First-principles data

DFT-PBEsol predicts that the band of the symmetric N-H stretch of NH2 bonded to Si (the higher in wavenumber of 2 such; one mode per cell) at the reacting site after the step N-H* + MoO2Cl2 → N-MoO2Cl* + HCl on NH2/H-terminated Si(100)-(2×1) (one of each per dimer, all NH2 on the same side of the dimer row) (1.2 nm² supercell) (remark: the product may have lower forms) has an average bond length for the stretching mode of 1.021 Å.
transition-state theory on r²SCAN+rVV10 gives the reaction Hf(NMe2)4 → C8H23HfN4* + H* (by C-H scission; Hf(NMe2)4 = tetrakis(dimethylamido)hafnium) at a full inhibitor layer of 3-hexyne (bound by hexyne → C6H9* + ½ H2; 3.4 per nm²), less one molecule per cell, on bare Co(0001) (1.47 nm² cell, gas at 10 Pa) (remark: not checked against measurements; assumes that the H is carried off; with estimated vibrations) a log₁₀ of the net reaction rate per surface site (s⁻¹) at 150 °C, side reactions ignored of -8.1, a log₁₀ of the net reaction rate per surface site (s⁻¹) at 250 °C, side reactions ignored of -7.6 and a log₁₀ of the net reaction rate per surface site (s⁻¹) at 350 °C, side reactions ignored of -7.2.
B3LYP-D4/C-PCM gives the transition state in the aqueous cleavage of the Al-O bond of Al(OH)2(H2O)-OSi(OH)3 (a cluster model of a silicate of Al) by acid hydrolysis with H3O⁺ (3 further explicit waters, etchant at 1 mol/L, hydrolysis; at this point: Al-O breaks) an Al–O distance to the leaving group of 2.663 Å and an abs(ν_imag) of 75 cm⁻¹.
DFT (r2SCAN) predicts that an extra La atom in amorphous Si3N4 (charge 0, mean over cells' lowest sites) (remark: this method missed its lab check; a learned potential made the glass; the guest binds to a flaw of the glass in some cells; charge or spin leaves the guest in some cells) has a distance between La and the closest atom of 2.44 Å.
PBEsol (partly with r²SCAN force constants) + T-matrix and Boltzmann transport gives the point defect K_{In} in c-indium oxide (In position of site symmetry S6, defect charge -2, electron-phonon scattering not included) (remark: the same calculation in r2SCAN missed its lab check on dopants that give free carriers; the defect's scattering is probably a little low; rough, as an atom is too loosely held to be harmonic) a κ_lat(300 K) at a defect concentration of 1×10¹⁷ cm⁻³ of 12.8 W/m-K, a phonon heat conductivity for 1 × 10¹⁸ defects per cubic centimetre at 300 K of 12.8 W/m-K, a phonon thermal conductivity at 300 K and a defect density of 1 × 10¹⁹ cm⁻³ of 12.6 W/m-K, a κ_latt(300 K) at a defect concentration of 1×10²⁰ cm⁻³ of 11.3 W/m-K and a lattice thermal conductivity at 300 K for a defect concentration of 1 × 10²¹ cm⁻³ of 7.29 W/m-K.
HSE06 ΔSCF on r²SCAN+rVV10 geometries predicts that a Cl atom (bonded to Ta; one of 5 alike) of intact adsorbed TaCl5 on dehydrated amorphous SiO2 surface exposing strained silicon atoms and bearing 1.4 free OH groups per square nanometer (adsorbed at a surface density of 0.69 × 10¹⁴ per cm²) (remark: not checked against measurements; one small patch, and a learned potential made the glass; the surface is metastable, as it has a lower form; at best metastable, as a reacted form is lower; a bond of the surface opens) has a ΔE_b(Cl 2p3/2) relative to the Ta-bound Cl site in an isolated TaCl5 molecule (2.27 Å from its non-H neighbor) of -3.11 eV.
HSE06 ΔSCF on r²SCAN geometries predicts that an In atom (with a share of the trapped electrons; neighbours O at 2.04, 2.11, 2.18 and 2.35 Å; nearest metal In at 2.94 Å; 2.14 Å from the defect) at an O vacancy (charge 0; the missing O was bonded to 4 In; nearest metals In at 1.9 Å, In at 2.1 Å, In at 2.2 Å, Ga at 3.3 Å and In at 3.6 Å) in amorphous oxide of In and Ga in the atomic ratio 1:2 (remark: not checked against measurements; a learned potential made the glass) has an In 3d BE shift vs. mean In BE of the defect-free film of -0.29 eV.
r²SCAN+rVV10//rev-vdW-DF2 predicts that the reaction Al(CH3CH(CH2)CH3)I2* → AlI2* + CH3CH(CH2)CH3* on Al-terminated θ-CuAl2(001) (remark: this method puts whole depositions too far uphill) has an energy of reaction with all species adsorbed separately of 0.17 eV.
rev-vdW-DF2 gives H2 adsorbed on Si-terminated NiSi2(111) an intra-adsorbate H–H bond length of 0.75 Å.
r²SCAN+rVV10 gives the etch step *IrO2 + *O → IrO3(g) (the Ir is an adatom, and takes O from the terrace) on Ir(111) with 3.9×10¹⁴ O/cm² on its terrace (surface unit cell of 1.02 nm²) (remark: its electronic state is in doubt) a zero-point correction to the activation barrier of -0.03 eV.
HSE06 on r²SCAN geometries predicts that β-Ga2O3 (space group C2/m) doped with 1.6×10²¹ cm⁻³ Mo (4.17% substitution on the Ga sublattice) (periodic neutral impurity centers, 6 O in the first coordination shell, pristine r2SCAN lattice vectors, non-SOC calculation) (remark: not checked against measurements) has a conduction-band velocity normalised to the undoped value, after correction for supercell folding, at the energy to which one electron per dopant would fill the band of 0.98, an unfolded conduction-band spectral weight at the Fermi level expected for one electron per dopant of 97 %, a contribution of molybdenum orbitals to the conduction band at the hypothetical Fermi surface for one electron per dopant of 0.6 % and a CB weight on replaced host atom (undoped, at E_F for n = N_dopant) of 2.1 %.
PBE0-D3(BJ)//ωB97X-D3(BJ) gives the gas-phase ion-pair formation e⁻ + SiH3(NMe2) → SiH3⁻ + NMe2⁺ + e⁻ (remark: not checked against measurements; a ground state's spin is unsure; the ion is taken intact, though it has a lower isomer) a thermochemical threshold at 0 K of 10.97 eV.
optB88-vdW//r²SCAN+rVV10 gives the reaction O-H* + Ru(EtCp)(dmpd) → O-Ru(dmpd)* + EtCpH (Ru(EtCp)(dmpd) = (2,4-dimethylpentadienyl)(ethylcyclopentadienyl)ruthenium) on amorphous Ta2O5 with 4.7×10¹⁴ OH/cm² (1.27 nm² surface unit cell) (remark: not checked against measurements; one patch of a glass that a learned potential made; the slab has a lower form) a final-state energy with products adsorbed, relative to reactants at infinite separation of -1.04 eV, an energy of the separated products relative to the separated reactants of 1.11 eV and a product desorption energy of 2.15 eV.
LAK on r²SCAN geometries gives an O atom (bonded to 2 In and 1 Zn; to 2 In and 2 Zn without the defect; 3.53 Å from the defect) at interstitial H (charge -1; as H on metal; nearest metals Zn at 1.6 Å, In at 2.3 Å, In at 2.5 Å, Zn at 2.8 Å and In at 3.1 Å) in amorphous In-Zn oxide (In:Zn = 1:2) (remark: such values missed their lab check; a learned potential made the glass; the structure isn't a minimum in HSE06; usually not the lowest form at this charge; includes a lasting rearrangement of the glass) a nuclear quadrupole coupling constant C_Q of ¹⁷O of 2.98 MHz.
r²SCAN with HSE06 band edges gives the point defect Ru_{Si} in beta-silicon carbide a zero-phonon transition energy for electron capture by the q = +1 defect of 1.20 eV, a Franck–Condon shift for electron capture at charge +1 of 0.24 eV, an avg. phonon energy (e⁻ capture at q = +1) of 86 meV, a HR factor S, lower limit (e⁻ capture, charge state +1) of 2.8, a classical barrier for nonradiative electron capture in the +1 charge state of 0.97 eV and an emission bandwidth at 300 K for electron capture by a center of charge +1 of 0.35 eV.
r²SCAN+rVV10//rev-vdW-DF2 predicts that a (1 0 3)-oriented surface of niobium trialuminide [I4/mmm] (outer planes as cut: Al/Al/Al/Nb at depths of 0.0/0.6/1.2/1.7 Å, axes: 3.8 × 3.8 × 8.6 Å) (remark: not checked against measurements) has a specific surface energy (at mid-range chemical potentials) of 2.06 J/m^2.
transition-state theory on rev-vdW-DF2//r²SCAN+rVV10 predicts that the reaction [C5H7O2]* + Mo(cht)(CO)3 → [C5H7O2]Mo(cht)(CO)2* + CO (Mo(cht)(CO)3 = tricarbonyl(cycloheptatriene)molybdenum) at a full inhibitor layer of acetylacetone (enol) (bound by Hacac + OH* → C5H7O2* + H2O; 3.6 per nm²), less one molecule per cell, on amorphous Al2O3 with 7.2 OH per nm² (1.11 nm² cell, gas at 10 Pa) (remark: not checked against measurements; a lower path may exist; from a constrained structure, not a true saddle; one patch of a glass that a learned potential made; the slab has a lower form; the top may be a constrained point on the way into the layer; with estimated vibrations) has a common logarithm of the forward reaction rate coefficient (per second, from the adsorbed state) at 250 °C of -15.1.
transition-state theory on rev-vdW-DF2//r²SCAN+rVV10 predicts that the reaction AsH2C(CH3)3(g) → AsHC(CH3)3* + H* (dissociative adsorption) at two bonded surface atoms (bare Ge and bare Ge) on otherwise hydrogen-covered germanium (110) surface (surface cell area 1.36 nm²) (remark: r2SCAN+rVV10 missed its lab check on barriers) has a log10 of the rate constant in s⁻¹ from the adsorbed state at 300 °C of 7.1, a log10 of the rate constant in s⁻¹ from the adsorbed state at 400 °C of 8.0 and a log10 of the rate constant in s⁻¹ from the adsorbed state at 500 °C of 8.6.
PBEsol on r²SCAN+rVV10 geometries gives a free-standing (110) film of 8 cation layers cut from monoclinic (P21/c) HfO2 (with 1 HCl taken up on each face per 38 Å² cell) (remark: not checked against measurements; sensitive to the arrangement of H) an abs(E_vac(top face) − E_vac(bottom face)) of 0.00 eV.
transition-state theory on ωB97M-V//PBE0-D3(BJ) with Lindemann falloff gives the gas-phase reaction Rh(MeCp)(chd) → Rh(cyclo[CH2CHCHCHCHCH]) + MeCpH (MeCpH: 1-methylcyclopentadiene, chd: 1,3-cyclohexadiene) (remark: this method missed its lab check on main-group rates; the saddle lies below the separated products; a ground state's spin is unsure) a log10 of the rate constant in s⁻¹ at 300 °C in 100 Pa of N2 of -15.1.
DFT (r2SCAN) predicts that the point defect Sb_{Ga} in wurtzite gallium nitride [P63mc] (q = +2) has a smallest eigenvalue of the on-site force-constant matrix of Sb of 30.2 eV/Å², an on-site force constant of Sb along the intermediate principal axis of 32.6 eV/Å² and an on-site spring constant k_max of antimony in the direction of greatest stiffness of 32.6 eV/Å².
PBEsol + Landauer transport predicts that 15.8 O atoms per nm² between two hcp Ru(0001) crystals (listed in order from bottom to top, close-packed rows aligned in plane) (remark: the same calculation in r2SCAN missed its lab check on sharp joins of pure metals; an idealized interface) has a resistance–area product (RA) of 0.644 fΩ m², a mean electron reflectance of 52.1 % and an area-normalized Landauer conductance of 0.8090 ×10¹⁵ S/m².
DFT (r2SCAN) predicts that an O atom (bonded to 1 In, 2 Ga and 1 Zn; 3.09 Å from the defect) at interstitial H (charge +1; as a hydroxyl; nearest metals Ga at 2.6 Å, Zn at 2.6 Å, Ga at 2.6 Å, Ga at 2.9 Å and Ga at 3.3 Å) in amorphous oxide with a metal composition of In:Ga:Zn = 2:3:1 (remark: not checked against measurements; a learned potential made the glass; without the cell's charged background, about 0.2 eV higher per unit of positive charge; with the core hole its sign may differ) has a ΔE_B(O 1s, initial state) with respect to the pristine-film O average of 0.58 eV and a defect-induced initial-state shift in the O 1s binding energy of the same atom of 0.40 eV.
CCSD(T)//ωB97X-D3(BJ) predicts that the gas-phase oxidative addition CoCp(CO) + CH4 → CoH(CH3)Cp(CO) (remark: the same calculation in ωB97M-V missed its lab check on activation energies; its basis overbinds saddles with such heavy atoms, so the barrier is probably too low) has an activation enthalpy ΔH‡ at 298 K for the singlet pathway from isolated reactants of 19.6 kJ/mol.
DFT-PBEsol gives polar orthorhombic ZrO2 (space group Pca2_1) with 6.25% of the cations replaced by Lu and 6.25% by Ta (stress-free, one SQS (Zr28Lu2Ta2O64), homogeneous switching, polar layers become spacers and spacers become polar) (remark: not checked against measurements; another path to the same state is lower) a transition-state energy for polarization switching, relative to the initial polar state of 97.1 meV per formula unit.
r²SCAN+rVV10 predicts that a lone Ir adatom on 3% biaxially compressed Mo(110) has a closest Mo separation at the energetically most favourable adsorption site of 2.42 Å, a vertical adatom height in the most favourable adsorption site, referenced to the clean surface's outermost atom of 1.86 Å, a net Bader charge at the lowest-energy adsorption site of -0.83 e and an adatom local spin magnetic moment, magnitude, by Hirshfeld analysis at the energetically most favourable site of 0.00 μB.
ωB97X-D3(BJ) gives gaseous RuBr(CO)2⁻ (singlet, anion of: bromodicarbonylruthenium) a Hirshfeld atomic charge of Ru of 0.02 e, a Hirshfeld atomic charge of Br of -0.45 e and a sum of the C and O Hirshfeld charges in each carbonyl ligand of -0.28 e.
DFT-PBEsol predicts that randomly placed interstitial O atoms in Ti [P63/mmc] (6.2 per 100 lattice sites) has a d_min(O–O) of 2.90 Å, a minimum interatomic distance r_min for O-Ti pairs of 2.03 Å and a d_min(Ti–Ti) of 2.77 Å.
LC-ωPBE-D3(BJ)/SMD//B3LYP-D4 predicts that wet-chemical Si-Si bond oxidation by aqueous peracetic acid in a Si(SiH3)F2-SiH3 cluster representing silicon (3 additional explicit water molecules, 1 M etchant, stepwise oxidation) (remark: this method missed its lab check) has a ΔG‡ at 25 °C (maximum rise in G from the reactants or any prior minimum) of 74.0 kJ/mol and a log10 of the Eyring rate constant per bond (s⁻¹) at 25 °C and 1 M etchant of -0.2.
scalar-relativistic Hartree-Fock predicts that a single gas-phase pair of neutral Na and Cl atoms (lowest electronic state obtained, classical binary collision, repulsive part of the potential only, energy in the centre-of-mass frame) (remark: not checked against measurements) has a transport cross section at 100 eV of 2.64 Å², a transport cross section at 300 eV of 1.40 Å², a transport cross section at 1000 eV of 0.650 Å² and a transport cross section at 3000 eV of 0.257 Å².
r²SCAN+rVV10 gives a 3-atom Mo cluster on TiN(111), with a full layer of NH in the places of the next N (lowest flat-lying form) (remark: an idealized termination) a smallest Mo-Mo separation within the cluster of 2.74 Å, a shortest distance to a surface N atom of 1.95 Å, an overall charge state of the cluster from Bader charge analysis of 2.28 e, a cluster net spin magnetic moment from Hirshfeld analysis of 0.0 μB and an adhesion energy from a single-point free-cluster reference at the supported geometry (positive if bound) of 5.82 eV.
r²SCAN+rVV10//rev-vdW-DF2 gives the reaction SiC* → C* + Si* on Ni-terminated δ-Ni2Si(100) (axes b < a < c) (remark: the same calculation in rev-vdW-DF2 missed its lab check; the surface itself rearranges) an activation energy (E_a) relative to the adsorbed reactant state of 0.30 eV.